DFT results

[DD-RSH-CAM] luzonite Ga0.75Al0.25As [P-43m], Ru on the Al site, an ordered alloy: highest stable charge state = 1 e, minimum stable charge state = -2 e
[DD-RSH-CAM] ordered AlSb0.5As0.5 [P-4m2], Rh on the Al site, an ordered alloy: highest stable charge state = 1 e, minimum stable charge state = -1 e
[r2SCAN with HSE06 band edges] tetragonal TiBaO3 [P4mm], Ag on the Ti site (remark: the perfect host is probably unstable at 0 K): highest stable charge state = 1 e, minimum stable charge state = -3 e
[HSE06 hybrid DFT] HfO2 [P42/nmc], In on Hf's site (remark: a further charge may be stable; not checked against measurements): highest stable charge state = 1 e, minimum stable charge state = -3 e
[DD-RSH-CAM] HfZrO4 [P21], K on Hf's site, an ordered alloy (remark: a further charge may be stable): highest stable charge state = 2 e, minimum stable charge state = -3 e
[r2SCAN with HSE06 band edges] ordered PbZr0.5Ti0.5O3 [R3m], Al on the Ti site (remark: this method missed its lab check): highest stable charge state = 1 e
[HSE06 hybrid DFT] MgZn3Se4 [P-43m], Al on Zn's site, an ordered alloy (remark: this method missed its lab check): highest stable charge state = 1 e, minimum stable charge state = 0.00 e
[HSE06 hybrid DFT] α-Ga2O3 [R-3c], K on Ga's site (remark: a further charge may be stable): highest stable charge state = 1 e, minimum stable charge state = -2 e
[DD-RSH-CAM] ordered Mg0.125Zn0.875Se [F-43m], Gd on the Mg site, an ordered alloy (remark: this method missed its lab check): highest stable charge state = 1 e, minimum stable charge state = 0.00 e
[HSE06 hybrid DFT] α-As2Te3, Ti on the As site, on the 4i site with 6 Te neighbours at a mean 2.87 Å (remark: a further charge may be stable; this method missed its lab check): highest stable charge state = 1 e, minimum stable charge state = 0.00 e
[DD-RSH-CAM] zinc-blende InSb [F-43m], Be on In's site (remark: this method missed its lab check): highest stable charge state = 0.00 e, minimum stable charge state = -1 e
[DD-RSH-CAM] ceria (CeO2), Ag on the Ce site (remark: a further charge may be stable): highest stable charge state = 2 e, minimum stable charge state = -3 e
[DD-RSH-CAM] ordered GeSe0.75S0.25 [P-1], Sn on the Se site, an ordered alloy, on the 2i site with 3 Ge neighbours at a mean 2.57 Å (remark: a further charge may be stable; a charge may not be stable): highest stable charge state = 4 e
[r2SCAN+rVV10 with HSE06 band edges] 2H-MoTe2, Na at an interstitial site (remark: a lower state may be missing; a further charge may be stable): highest stable charge state = 1 e, minimum stable charge state = 0.00 e
[HSE06 hybrid DFT] ordered Ga0.5Al0.5Sb [P-4m2], Mg on the Al site, an ordered alloy (remark: not checked against measurements): highest stable charge state = 0.00 e, minimum stable charge state = -1 e
[r2SCAN+rVV10 with HSE06 band edges] alpha-As2Se3, vanadium on the As site, on the 4e site with 3 Se neighbours at a mean 2.42 Å (remark: a further charge may be stable; this method missed its lab check): highest stable charge state = 1 e, minimum stable charge state = -1 e